Relaxed structures from a DFT study of an O vacancy near the interface of HfSiO4 on Si(001)

They can include metastable forms and reference structures, such as a clean host or a free molecule. Learned potentials proposed many of the starting structures, and made any amorphous part.

A periodic cell (H4Hf19O87Si123, charge +2), relaxed in r2SCAN:
233
Lattice="10.8885 0 0 0 10.8885 0 -1.2979 0.0441 32.6726" pbc="T T T"
O 1.253 4.072 0.012
O 9.285 1.389 0.066
O 3.789 6.793 0.07
Si 0.188 5.227 0.543
Si 4.902 5.665 0.524
Si 2.709 7.929 0.491
Si 8.152 2.465 0.628
Si 5.92 10.47 0.581
Si 2.296 2.972 0.711
Si 7.515 8.677 0.686
Si 10.364 0.353 0.769
Si 3.914 9.636 1.636
Si 9.333 4.155 1.764
Si 6.53 6.859 1.781
Si 1.178 6.844 1.924
Si 6.632 1.329 1.985
Si 1.081 1.481 2.015
Si 3.853 4.148 1.976
Si 9.23 9.604 1.982
Si 2.536 0.034 3.138
Si 7.941 5.51 3.116
Si 5.231 2.741 3.243
Si 5.157 8.218 3.167
Si 10.655 8.211 3.221
Si 10.617 2.861 3.311
Si 2.519 5.52 3.347
Si 7.961 0.059 3.424
Si 6.612 4.145 4.544
Si 1.167 9.581 4.544
Si 3.84 1.387 4.576
Si 9.27 6.841 4.556
Si 3.869 6.908 4.641
Si 6.515 9.545 4.616
Si 9.318 1.468 4.689
Si 1.111 4.169 4.662
Si -0.183 0.059 5.943
Si 5.248 5.503 5.928
Si 7.906 8.184 5.941
Si 5.176 0.037 5.966
Si 2.478 2.752 5.95
Si 7.924 2.81 5.987
Si 10.615 5.516 5.974
Si 2.48 8.244 5.972
Si 1.137 1.402 7.347
Si 6.553 1.415 7.297
Si 3.859 4.135 7.27
Si 6.575 6.836 7.345
Si 1.103 6.873 7.304
Si 9.294 9.575 7.259
Si 9.281 4.152 7.357
Si 3.829 9.586 7.356
Si 7.922 0.035 8.625
Si 5.202 2.78 8.647
Si 2.479 5.491 8.624
Si 2.478 0.05 8.723
Si -0.246 2.765 8.69
Si 7.921 5.488 8.725
Si -0.258 8.225 8.651
Si 5.195 8.204 8.693
Si 3.868 1.432 10.027
Si 9.247 1.387 10.014
Si 1.143 4.14 10.015
Si 3.807 6.833 10.03
Si 9.289 6.879 10.04
Si 1.092 9.551 10.043
Si 6.582 9.573 10.028
Si 6.537 4.113 10.056
Si -0.293 0.018 11.364
Si 5.22 0.059 11.374
Si 7.873 2.713 11.401
Si 2.525 2.799 11.376
Si -0.223 5.508 11.36
Si 5.165 5.483 11.398
Si 2.447 8.181 11.41
Si 7.919 8.209 11.415
Si 1.131 1.387 12.61
Si 9.273 4.127 12.639
Si 6.519 6.845 12.749
Si 3.853 9.573 12.696
Si 6.516 1.373 12.838
Si 3.854 4.134 12.82
Si 1.097 6.823 12.812
Si 9.26 9.574 12.794
Si -0.206 2.761 13.9
Si 2.456 0.044 13.99
Si 7.873 5.403 14.017
Si 5.182 8.258 14.118
Si 5.168 2.75 14.231
Si 2.485 5.482 14.191
Si -0.293 8.188 14.155
Si 7.875 10.88 14.197
Si 9.349 1.461 15.276
Si 1.07 4.033 15.396
Si 9.113 6.823 15.398
Si 1.172 9.575 15.408
Si 3.675 1.379 15.493
Si 3.872 6.877 15.528
Si 6.619 4.081 15.554
Si 6.533 9.515 15.654
Si -0.113 0.207 16.609
Si -0.487 5.294 16.553
Si 5.639 5.882 16.688
Si 8.371 2.974 16.762
Si 7.33 7.556 16.809
Si 2.758 8.518 16.819
Si 4.901 10.786 16.811
Si 2.025 2.449 16.878
O 9.371 4.206 17.239
O 0.907 1.283 17.412
O 3.871 9.623 17.529
O 0.364 6.167 17.629
H 9.977 10.347 17.611
O 5.333 0.832 18.095
O 8.197 2.03 18.058
H 5.282 5.554 18.092
O 2.11 8.183 18.296
O 2.39 2.982 18.366
O 7.633 7.555 18.426
Hf 0.588 7.139 19.273
O 3.107 0.608 19.61
Si 4.738 0.976 19.583
O 9.924 8.524 19.734
O -0.346 0.411 19.843
Hf 8.798 1.69 19.902
Hf 1.474 2.033 19.9
O 9.786 5.831 19.907
Hf 3.186 9.377 19.889
O -0.189 3.175 20.039
O 5.03 2.412 20.237
O 4.098 7.695 20.215
O 7.463 0.355 20.25
O 4.243 5.026 20.271
Hf 8.253 7.253 20.252
O 8.27 3.594 20.425
O 1.869 6.219 20.37
O 1.262 9.2 20.358
O 5.156 10.485 20.416
Si -0.247 9.801 20.502
Si 9.683 4.336 20.617
Si 3.428 6.327 20.821
Si 4.147 3.579 20.984
O 2.616 3.103 21.068
O 7.641 8.945 21.18
Si 6.599 10.274 21.346
O 7.06 6.158 21.551
O 1.304 0.901 21.934
O 9.238 1.616 22.114
O 3.141 9.733 22.104
O -0.674 9.859 22.069
O 9.982 4.653 22.183
O 9.29 7.298 22.263
O 3.505 6.503 22.409
O 5.758 9.109 22.444
O 4.822 3.852 22.472
O 6.844 0.436 22.61
Si 2.578 0.239 22.765
O 3.721 1.332 22.956
Si 7.891 1.576 23.083
Si 9.686 5.957 23.099
Hf 7.364 7.925 23.088
Hf 6.545 5.005 23.168
Hf -0.281 0.39 23.275
Hf 4.169 8.178 23.296
O 7.103 2.952 23.369
O 5.788 6.828 23.772
O 8.288 5.757 23.94
O 0.138 6.146 23.96
Hf 4.605 2.62 24.136
O 2.192 8.016 24.248
O 1.767 10.821 24.163
O 8.754 0.952 24.355
O 7.834 8.986 24.647
Si 1.301 6.772 24.863
O 5.522 1.101 25.006
O 4.682 9.121 24.999
O -0.398 10.07 24.983
O 5.621 4.314 25.135
O 2.351 5.617 25.28
O 3.109 3.111 25.4
Hf 8.689 10.292 25.737
Hf 1.443 9.354 25.762
O 0.643 7.567 26.111
Si 2.529 4.356 26.247
Si 5.783 0.988 26.549
Si 4.547 9.144 26.579
O 7.372 0.776 26.877
O 9.804 1.064 27.019
O 1.099 4.122 27.028
O 3.015 9.083 26.963
Hf 5.557 4.274 27.082
O 5.416 2.37 27.278
O 5.427 7.966 27.294
O 5.135 10.573 27.282
O 3.578 4.72 27.487
O 8.682 9.339 27.534
O 0.825 10.106 27.595
O 7.428 4.638 27.72
Si 0.099 0.543 27.945
O 1.127 1.754 28.386
Hf 8.345 1.114 28.594
O 9.357 3.034 28.82
Hf 0.497 3.905 28.804
Si 8.448 4.436 28.928
Si 5.56 7.777 28.904
O -1.136 5.431 29.019
Si 8.239 8.924 29.006
O 3.725 1.088 29.235
O 7.192 7.698 29.196
O 4.746 6.471 29.333
O -0.801 0.326 29.353
O 5.115 3.829 29.525
Si 2.277 1.572 29.631
O 7.501 10.317 29.559
O 6.752 1.833 29.715
O 1.344 5.601 29.729
O 4.96 9.06 29.669
Hf 3.516 5.021 29.846
O 9.653 8.528 29.839
Hf 5.314 0.063 29.853
O 2.184 3.205 29.91
O 7.617 4.291 30.307
Si 6.337 3.282 30.419
Hf -0.256 6.762 30.364
O 1.573 0.498 30.624
Hf 0.106 10.07 30.789
O 0.766 8.245 31.557
O 4.771 0.157 31.688
O 3.899 5.048 31.731
O 9.575 6.098 31.782
O 6.032 3.037 31.968
H 6.67 8.439 31.962
O -1.009 10.595 32.179
H 1.687 2.321 32.277

A periodic cell (H4Hf19O87Si123), relaxed in r2SCAN:
233
Lattice="10.8885 0 0 0 10.8885 0 -1.2979 0.0441 32.6726" pbc="T T T"
O 9.311 1.397 0.088
O 1.321 4.117 0.084
O 3.743 7.006 0.075
Si 0.307 5.357 0.494
Si 4.784 5.82 0.508
Si 8.208 2.512 0.622
Si 2.722 8.245 0.585
Si 10.381 0.297 0.72
Si 2.361 3.021 0.761
Si 7.522 8.747 0.793
Si 5.919 10.53 0.773
Si 9.417 4.234 1.717
Si 6.516 6.896 1.801
Si 1.265 6.968 1.947
Si 4.019 9.651 1.919
Si 1.12 1.461 1.971
Si 3.868 4.253 2.026
Si 6.703 1.426 2.059
Si 9.253 9.658 2.068
Si 7.981 5.545 3.095
Si 2.571 0.102 3.225
Si 5.268 2.836 3.275
Si 10.672 2.888 3.268
Si 5.271 8.244 3.319
Si 10.696 8.253 3.264
Si 2.526 5.598 3.394
Si 8.005 0.125 3.498
Si 3.882 1.469 4.619
Si 6.667 4.209 4.573
Si 9.299 6.879 4.569
Si 1.2 9.629 4.596
Si 9.387 1.534 4.713
Si 1.143 4.197 4.668
Si 3.911 6.939 4.708
Si 6.602 9.591 4.716
Si -0.137 0.112 5.984
Si 5.214 0.092 6.002
Si 2.518 2.814 5.99
Si 7.975 2.862 6.008
Si 5.297 5.543 5.977
Si 10.644 5.544 5.982
Si 7.985 8.223 6.006
Si 2.52 8.29 6.015
Si 6.603 1.462 7.32
Si 3.906 4.179 7.311
Si 1.138 6.903 7.32
Si 9.36 9.62 7.309
Si 1.187 1.451 7.382
Si 9.321 4.197 7.387
Si 6.622 6.882 7.385
Si 3.869 9.635 7.39
Si 2.519 5.535 8.649
Si 7.965 0.075 8.651
Si -0.206 2.808 8.716
Si 5.249 2.817 8.675
Si 5.236 8.249 8.722
Si -0.202 8.258 8.685
Si 2.52 0.092 8.757
Si 7.963 5.527 8.759
Si 9.289 1.425 10.038
Si 1.186 4.18 10.037
Si 3.916 1.468 10.054
Si 6.579 4.15 10.083
Si 3.847 6.874 10.054
Si 9.333 6.918 10.065
Si 1.142 9.585 10.073
Si 6.626 9.614 10.052
Si -0.255 0.048 11.383
Si 5.263 0.092 11.398
Si 7.914 2.747 11.424
Si 2.566 2.834 11.391
Si -0.182 5.545 11.381
Si 5.202 5.519 11.417
Si 2.491 8.216 11.438
Si 7.959 8.246 11.435
Si 1.174 1.418 12.62
Si 9.314 4.162 12.655
Si 3.9 9.604 12.717
Si 3.891 4.166 12.835
Si 1.135 6.857 12.833
Si 6.559 6.88 12.763
Si 9.3 9.604 12.814
Si 6.559 1.403 12.858
Si -0.165 2.79 13.905
Si 2.496 0.072 13.998
Si 7.911 5.438 14.029
Si 5.223 8.284 14.135
Si 5.203 2.777 14.241
Si 2.519 5.508 14.203
Si -0.259 8.216 14.176
Si 7.914 10.905 14.215
Si 9.392 1.49 15.278
Si 1.107 4.056 15.404
Si 9.147 6.85 15.422
Si 1.215 9.603 15.415
Si 3.716 1.4 15.499
Si 3.906 6.9 15.535
Si 6.651 4.112 15.554
Si 6.574 9.536 15.671
Si -0.07 0.237 16.61
Si -0.454 5.309 16.564
Si 5.666 5.902 16.696
Si 8.395 2.998 16.754
Si 7.357 7.572 16.833
Si 2.789 8.533 16.824
Si 4.934 10.799 16.814
Si 2.072 2.475 16.878
O 9.401 4.219 17.244
O 0.946 1.314 17.421
O 3.907 9.634 17.519
O 0.402 6.173 17.638
H 10.01 10.36 17.587
O 8.188 2.041 18.031
O 5.366 0.843 18.097
H 5.307 5.563 18.097
O 2.137 8.185 18.29
O 2.448 3.011 18.356
O 7.63 7.554 18.448
Hf 0.605 7.155 19.284
O 3.128 0.61 19.582
Si 4.755 0.978 19.581
O 9.92 8.524 19.698
O -0.379 0.415 19.777
Hf 8.791 1.696 19.879
Hf 1.49 2.05 19.881
O 9.813 5.844 19.91
Hf 3.201 9.379 19.91
O -0.166 3.193 20.03
O 7.466 0.351 20.23
O 5.049 2.411 20.239
O 4.127 7.694 20.189
O 4.272 5.024 20.275
Hf 8.252 7.242 20.283
O 1.25 9.217 20.312
O 8.29 3.614 20.383
O 1.899 6.242 20.375
Si -0.263 9.814 20.448
O 5.166 10.484 20.413
Si 9.7 4.346 20.615
Si 3.464 6.333 20.818
Si 4.17 3.579 20.996
O 2.635 3.114 21.05
O 7.651 8.948 21.189
Si 6.608 10.274 21.349
O 7.071 6.145 21.554
O 1.309 0.919 21.787
O -0.7 9.876 22.006
O 9.229 1.644 22.056
O 3.132 9.718 22.061
O 9.986 4.663 22.185
O 9.302 7.308 22.256
O 3.549 6.503 22.403
O 4.833 3.827 22.484
O 5.771 9.128 22.456
O 6.855 0.465 22.588
Si 2.546 0.247 22.669
O 3.724 1.282 22.937
Si 7.902 1.61 23.05
Si 9.707 5.974 23.106
Hf 7.388 7.942 23.126
Hf -0.308 0.409 23.212
Hf 6.541 5.002 23.209
O 7.147 2.991 23.325
Hf 4.2 8.17 23.328
O 5.814 6.828 23.776
O 8.305 5.786 23.945
O 0.166 6.2 23.94
O 1.611 10.826 23.968
Hf 4.63 2.556 24.149
O 8.775 1.021 24.322
O 2.25 8.006 24.28
O 7.879 9.028 24.648
Si 1.347 6.751 24.892
O -0.466 10.095 24.923
O 5.638 1.077 25.013
O 4.828 8.958 25.035
O 5.615 4.264 25.13
O 3.1 3.043 25.3
O 2.318 5.523 25.266
Hf 1.316 9.423 25.66
Hf 8.645 10.414 25.758
O 0.721 7.542 26.137
Si 2.495 4.235 26.212
O 2.987 10.336 26.2
Si 4.303 9.483 26.437
Si 5.858 0.996 26.583
O 7.448 0.986 26.919
O 1.079 3.846 26.927
O -1.017 0.741 27.149
Hf 5.509 4.173 27.115
O 5.223 2.299 27.249
O 5.361 10.481 27.249
O 4.059 8.213 27.415
O 3.522 4.6 27.455
O 7.425 4.3 27.642
O 8.39 9.515 27.584
O 0.843 9.781 27.586
Si 0.137 0.174 28.115
O 1.156 1.439 28.458
O 6.429 7.794 28.471
Hf 8.376 0.721 28.734
Hf 0.487 3.632 28.729
Si 8.471 4.09 28.828
O -1.118 5.063 28.765
Si 4.823 7.891 28.802
Si 7.739 8.677 28.82
O 9.346 2.676 28.86
O 3.802 0.993 29.235
O 4.284 6.497 29.336
O 5.13 3.836 29.523
O 8.84 7.738 29.484
O -0.736 10.84 29.499
O 1.264 5.333 29.57
Si 2.337 1.408 29.664
O 6.729 1.686 29.745
O 7.261 10.052 29.673
O 2.195 3.03 29.884
Hf 3.349 4.892 29.878
O 4.599 9.074 29.862
Hf -0.455 6.668 29.997
Hf 5.276 10.874 30.073
O 7.664 4.133 30.231
O 0.643 8.251 30.197
Si 6.343 3.186 30.381
O 1.75 0.432 30.795
Hf 0.446 9.888 31.181
O -1.175 6.134 31.716
O 3.725 5.072 31.771
O 4.692 0.211 31.877
O 6.056 3.023 31.956
H 6.649 8.566 32.049
O -1.158 10.41 32.155
H 1.8 2.41 32.332

A periodic cell (H4Hf19O87Si123, charge +2), relaxed in HSE06:
233
Lattice="10.8885 0 0 0 10.8885 0 -1.2979 0.0441 32.6726" pbc="T T T"
O 9.295 1.404 0.108
O 1.249 4.079 0.062
O 3.791 6.812 0.096
Si 4.902 5.684 0.545
Si 2.711 7.943 0.513
Si 0.193 5.239 0.577
Si 5.925 10.477 0.622
Si 8.162 2.48 0.653
Si 2.296 2.983 0.748
Si 7.516 8.69 0.733
Si 10.37 0.365 0.802
Si 3.921 9.642 1.669
Si 9.338 4.168 1.794
Si 6.529 6.868 1.812
Si 6.641 1.345 2.01
Si 1.087 1.489 2.049
Si 3.859 4.163 1.999
Si 1.185 6.857 1.951
Si 9.236 9.617 2.015
Si 7.945 5.522 3.14
Si 2.546 0.043 3.164
Si 5.161 8.227 3.192
Si 10.663 8.223 3.246
Si 5.238 2.755 3.263
Si 10.623 2.873 3.336
Si 7.968 0.075 3.448
Si 2.527 5.533 3.369
Si 3.849 1.399 4.594
Si 6.62 4.155 4.564
Si 9.278 6.852 4.574
Si 1.176 9.591 4.565
Si 6.522 9.556 4.632
Si 9.326 1.48 4.712
Si 1.12 4.181 4.68
Si 3.877 6.918 4.663
Si 5.257 5.513 5.943
Si 5.185 0.048 5.98
Si -0.173 0.069 5.958
Si 2.487 2.762 5.964
Si 7.931 2.822 6.004
Si 10.623 5.527 5.988
Si 7.914 8.196 5.954
Si 2.488 8.254 5.989
Si 6.562 1.424 7.308
Si 3.869 4.144 7.279
Si 1.111 6.883 7.316
Si 9.305 9.585 7.268
Si 1.147 1.412 7.358
Si 9.29 4.162 7.368
Si 6.585 6.846 7.356
Si 3.839 9.597 7.367
Si 7.933 0.043 8.63
Si 2.489 5.5 8.628
Si 2.488 0.059 8.73
Si -0.236 2.774 8.695
Si 5.212 2.789 8.653
Si 7.931 5.498 8.732
Si -0.249 8.235 8.657
Si 5.206 8.213 8.698
Si 3.879 1.44 10.029
Si 9.258 1.396 10.015
Si 1.155 4.147 10.015
Si 3.818 6.841 10.03
Si 9.3 6.887 10.042
Si 1.103 9.559 10.045
Si 6.594 9.581 10.028
Si 6.548 4.121 10.058
Si -0.283 0.026 11.361
Si 5.232 0.067 11.368
Si 7.884 2.72 11.399
Si 2.536 2.807 11.374
Si -0.211 5.515 11.354
Si 5.175 5.491 11.394
Si 2.458 8.189 11.406
Si 7.93 8.217 11.412
Si 1.143 1.394 12.603
Si 9.286 4.134 12.629
Si 6.531 6.852 12.74
Si 3.867 9.58 12.686
Si 6.527 1.378 12.831
Si 3.867 4.141 12.814
Si 1.11 6.827 12.802
Si 9.271 9.581 12.787
Si -0.196 2.768 13.888
Si 2.472 0.051 13.975
Si 7.884 5.409 14.002
Si -0.281 8.192 14.138
Si 5.196 8.264 14.104
Si 5.181 2.757 14.22
Si 2.498 5.488 14.179
Si 7.883 10.883 14.186
Si 9.357 1.465 15.258
Si 1.083 4.039 15.38
Si 9.124 6.829 15.378
Si 1.189 9.576 15.382
Si 3.691 1.385 15.478
Si 6.636 4.087 15.536
Si 3.889 6.885 15.509
Si 6.543 9.514 15.641
Si -0.475 5.301 16.532
Si -0.099 0.208 16.574
Si 8.385 2.979 16.747
Si 5.657 5.889 16.663
Si 7.348 7.558 16.796
Si 2.773 8.525 16.799
Si 4.912 10.788 16.796
Si 2.034 2.447 16.855
O 9.384 4.211 17.206
O 0.923 1.278 17.367
O 3.88 9.631 17.508
O 0.362 6.174 17.613
H 10.003 10.348 17.584
O 8.218 2.046 18.048
O 5.345 0.827 18.084
H 5.291 5.555 18.063
O 2.388 2.972 18.346
O 2.13 8.187 18.274
O 7.659 7.554 18.408
Hf 0.612 7.142 19.253
O 3.131 0.615 19.603
Si 4.759 0.979 19.573
O 9.949 8.525 19.724
O -0.334 0.412 19.827
Hf 8.813 1.697 19.892
Hf 1.5 2.043 19.898
O 9.811 5.835 19.904
Hf 3.207 9.383 19.873
O -0.168 3.177 20.041
O 7.477 0.366 20.248
O 5.048 2.418 20.219
Hf 8.276 7.261 20.239
O 4.115 7.701 20.192
O 4.272 5.033 20.266
O 1.898 6.226 20.345
O 1.283 9.208 20.331
O 8.299 3.601 20.418
O 5.176 10.492 20.41
Si -0.224 9.806 20.486
Si 9.708 4.342 20.613
Si 3.45 6.336 20.803
Si 4.175 3.586 20.971
O 2.646 3.112 21.055
O 7.654 8.949 21.17
Si 6.618 10.281 21.34
O 7.094 6.166 21.545
O 1.321 0.907 21.92
O -0.643 9.862 22.05
O 9.255 1.613 22.106
O 3.158 9.74 22.095
O 10.001 4.662 22.178
O 9.308 7.305 22.253
O 3.526 6.521 22.387
O 5.779 9.118 22.441
O 4.848 3.849 22.461
O 6.865 0.441 22.606
Si 2.587 0.241 22.752
O 3.719 1.337 22.965
Si 7.913 1.58 23.075
Si 9.705 5.967 23.088
Hf 7.385 7.93 23.08
Hf 6.576 5.005 23.152
Hf -0.267 0.391 23.262
Hf 4.191 8.183 23.292
O 7.143 2.963 23.351
O 5.81 6.828 23.75
O 8.31 5.769 23.931
O 0.157 6.154 23.947
Hf 4.596 2.635 24.133
O 1.766 10.82 24.141
O 2.211 8.016 24.248
O 8.773 0.953 24.345
O 7.866 8.983 24.644
Si 1.31 6.781 24.858
O 5.523 1.132 25.011
O 4.704 9.106 25.003
O -0.388 10.089 24.978
O 5.641 4.307 25.124
O 2.351 5.626 25.291
O 3.119 3.132 25.408
Hf 1.446 9.363 25.748
Hf 8.699 10.297 25.735
O 0.644 7.58 26.094
Si 2.543 4.372 26.26
Si 5.788 0.997 26.55
Si 4.55 9.154 26.578
O 7.375 0.774 26.873
O 3.017 9.106 26.945
O 9.803 1.072 27.032
O 1.125 4.131 27.05
Hf 5.576 4.276 27.068
O 5.439 2.377 27.288
O 5.413 7.979 27.314
O 5.131 10.586 27.27
O 3.607 4.734 27.486
O 8.687 9.361 27.548
O 0.833 10.129 27.576
O 7.437 4.647 27.728
Si 0.102 0.55 27.952
O 1.126 1.76 28.403
Hf 8.345 1.116 28.594
O 9.361 3.039 28.82
Hf 0.502 3.913 28.816
Si 8.456 4.439 28.933
Si 5.552 7.797 28.921
O -1.129 5.43 29.041
Si 8.239 8.938 29.015
O 7.186 7.72 29.201
O 3.722 1.092 29.276
O -0.799 0.325 29.354
O 4.737 6.496 29.36
Si 2.27 1.579 29.65
O 5.126 3.845 29.553
O 7.503 10.329 29.569
O 6.755 1.838 29.731
O 1.341 5.606 29.749
O 4.961 9.081 29.683
Hf 5.314 0.077 29.894
O 2.182 3.212 29.921
Hf 3.528 5.033 29.867
O 9.649 8.534 29.855
O 7.628 4.292 30.31
Si 6.35 3.288 30.434
Hf -0.256 6.767 30.387
O 1.558 0.509 30.638
Hf 0.091 10.084 30.812
O 0.76 8.263 31.581
O 4.776 0.151 31.727
O 3.898 5.071 31.753
O 9.591 6.101 31.811
O 6.057 3.047 31.985
H 6.668 8.45 32.01
O -1.012 10.615 32.205
H 1.674 2.335 32.303

A periodic cell (H4Hf19O87Si123, charge +1, net moment 1 μB), relaxed in HSE06:
233
Lattice="10.8885 0 0 0 10.8885 0 -1.2979 0.0441 32.6726" pbc="T T T"
O 9.342 1.372 0.097
O 1.303 4.087 0.087
O 3.745 6.962 0.192
Si 0.278 5.302 0.522
Si 4.819 5.775 0.543
Si 8.227 2.473 0.631
Si 10.411 0.285 0.75
Si 5.944 10.492 0.706
Si 2.342 2.984 0.758
Si 2.738 8.127 0.759
Si 7.53 8.705 0.782
Si 9.403 4.195 1.746
Si 6.527 6.873 1.82
Si 4.028 9.693 1.885
Si 6.701 1.378 2.033
Si 1.116 1.455 2.008
Si 3.87 4.197 2.018
Si 1.204 6.88 2.01
Si 9.256 9.627 2.055
Si 7.976 5.518 3.116
Si 2.565 0.086 3.236
Si 5.27 2.786 3.268
Si 10.662 2.866 3.297
Si 5.247 8.225 3.296
Si 10.671 8.23 3.289
Si 2.537 5.536 3.411
Si 7.997 0.088 3.482
Si 3.883 1.44 4.629
Si 6.655 4.171 4.572
Si 9.285 6.849 4.59
Si 1.196 9.601 4.599
Si 9.367 1.5 4.714
Si 1.137 4.163 4.692
Si 3.901 6.916 4.701
Si 6.586 9.566 4.703
Si -0.149 0.084 5.98
Si 5.21 0.062 6.005
Si 2.513 2.779 5.999
Si 7.962 2.831 6.01
Si 5.289 5.516 5.968
Si 10.639 5.52 5.994
Si 7.961 8.196 6.005
Si 2.511 8.261 6.015
Si 6.593 1.435 7.322
Si 3.897 4.157 7.307
Si 1.129 6.881 7.324
Si 9.344 9.594 7.301
Si 1.174 1.418 7.382
Si 9.311 4.167 7.386
Si 6.607 6.852 7.384
Si 3.861 9.607 7.388
Si 7.955 0.049 8.647
Si 2.509 5.51 8.646
Si -0.216 2.779 8.713
Si 5.238 2.794 8.67
Si -0.217 8.236 8.679
Si 5.224 8.221 8.717
Si 2.509 0.063 8.753
Si 7.952 5.5 8.753
Si 3.902 1.445 10.044
Si 9.277 1.401 10.032
Si 1.175 4.154 10.029
Si 3.834 6.85 10.049
Si 6.614 9.589 10.043
Si 6.568 4.125 10.077
Si 9.321 6.893 10.056
Si 1.128 9.56 10.067
Si -0.267 0.026 11.374
Si 5.25 0.07 11.383
Si 7.902 2.723 11.415
Si 2.555 2.811 11.382
Si -0.193 5.52 11.367
Si 5.19 5.495 11.407
Si 2.478 8.193 11.429
Si 7.947 8.221 11.423
Si 1.16 1.397 12.608
Si 9.302 4.141 12.64
Si 6.545 6.858 12.749
Si 3.886 9.585 12.701
Si 6.543 1.381 12.844
Si 3.881 4.144 12.824
Si 1.123 6.831 12.818
Si 9.285 9.582 12.799
Si -0.179 2.771 13.891
Si 2.484 0.054 13.983
Si 7.897 5.415 14.01
Si 5.21 8.265 14.117
Si 5.191 2.757 14.228
Si 2.51 5.488 14.189
Si -0.271 8.193 14.152
Si 7.895 10.882 14.197
Si 9.371 1.468 15.255
Si 1.093 4.04 15.387
Si 9.13 6.832 15.394
Si 1.2 9.579 15.388
Si 3.699 1.387 15.486
Si 6.643 4.091 15.537
Si 3.898 6.885 15.515
Si 6.554 9.516 15.653
Si -0.47 5.297 16.538
Si -0.089 0.212 16.576
Si 8.389 2.978 16.737
Si 5.664 5.888 16.67
Si 7.351 7.56 16.811
Si 2.777 8.52 16.803
Si 4.915 10.785 16.799
Si 2.042 2.451 16.862
O 9.39 4.204 17.209
O 0.928 1.283 17.374
O 3.884 9.626 17.508
O 0.365 6.169 17.62
H 10.005 10.347 17.575
O 8.205 2.033 18.025
O 5.339 0.826 18.084
H 5.297 5.549 18.068
O 2.392 2.98 18.349
O 2.128 8.177 18.272
O 7.639 7.554 18.424
Hf 0.594 7.147 19.258
O 3.114 0.611 19.59
Si 4.742 0.976 19.569
O 9.924 8.523 19.713
O -0.363 0.411 19.802
Hf 8.791 1.691 19.875
Hf 1.481 2.044 19.895
O 9.796 5.841 19.908
Hf 3.192 9.38 19.877
O -0.178 3.185 20.04
O 7.455 0.36 20.231
O 5.03 2.417 20.208
O 4.101 7.697 20.2
O 4.25 5.029 20.253
Hf 8.249 7.259 20.263
O 1.256 9.21 20.304
O 8.281 3.601 20.375
O 1.88 6.233 20.351
O 5.156 10.49 20.406
Si -0.251 9.808 20.467
Si 9.684 4.342 20.606
Si 3.435 6.329 20.805
Si 4.158 3.583 20.965
O 2.628 3.112 21.05
O 7.645 8.958 21.183
Si 6.6 10.284 21.34
O 7.064 6.166 21.551
O 1.294 0.905 21.875
O -0.668 9.864 22.029
O 9.237 1.618 22.068
O 3.121 9.725 22.069
O 9.946 4.659 22.177
O 9.282 7.31 22.256
O 3.517 6.497 22.388
O 5.762 9.129 22.435
O 4.829 3.837 22.451
O 6.845 0.47 22.586
Si 2.549 0.231 22.721
O 3.692 1.31 22.931
Si 7.899 1.609 23.044
Si 9.67 5.968 23.091
Hf 7.367 7.949 23.11
Hf -0.299 0.394 23.242
Hf 6.537 5.01 23.174
O 7.17 3.008 23.311
Hf 4.17 8.181 23.279
O 5.788 6.848 23.76
O 8.277 5.796 23.941
O 0.133 6.156 23.927
Hf 4.534 2.621 24.123
O 1.698 10.808 24.088
O 8.758 0.991 24.316
O 2.196 7.993 24.253
O 7.836 9.02 24.665
Si 1.299 6.747 24.852
O -0.457 10.097 24.948
O 5.506 1.143 24.982
O 4.697 9.119 24.95
O 5.572 4.294 25.104
O 3.03 3.072 25.338
O 2.311 5.566 25.261
Hf 1.349 9.353 25.721
Hf 8.645 10.384 25.744
O 0.645 7.528 26.1
Si 2.454 4.292 26.221
Si 5.772 1.037 26.53
Si 4.501 9.24 26.516
O 7.369 0.956 26.827
O 2.969 9.464 26.819
O 1.025 3.99 26.945
O 9.786 0.983 27.042
Hf 5.484 4.26 27.066
O 5.267 2.374 27.247
O 5.253 10.556 27.225
O 5.135 7.945 27.265
O 3.498 4.651 27.457
O 8.463 9.566 27.629
O 0.647 9.929 27.568
O 7.368 4.524 27.672
Si 0.049 0.411 27.98
O 1.127 1.599 28.348
Hf 8.294 0.97 28.622
Hf 0.442 3.766 28.736
O 9.287 2.893 28.81
Si 8.411 4.312 28.86
O 9.721 5.281 28.872
Si 5.35 7.769 28.864
O 6.988 7.696 29.068
Si 8.057 8.909 29.051
O 3.709 1.027 29.262
O 4.591 6.434 29.291
O -0.825 0.233 29.389
Si 2.238 1.468 29.631
O 5.056 3.812 29.573
O 1.291 5.434 29.579
O 6.686 1.787 29.7
O 4.808 9.049 29.665
O 7.357 10.274 29.698
O 9.419 8.434 29.82
O 2.121 3.097 29.886
Hf 3.404 4.965 29.852
Hf 5.252 10.907 29.97
O 7.589 4.243 30.249
Hf -0.277 6.735 30.161
Si 6.31 3.243 30.405
O 1.543 0.417 30.629
O 0.968 8.133 30.655
Hf 0.135 9.901 30.789
O 3.736 5.142 31.746
O 4.703 0.124 31.798
O -1.171 6.128 31.755
O 6.079 3.012 31.975
H 6.662 8.486 32.049
O -1.046 10.421 32.205
H 1.748 2.353 32.319
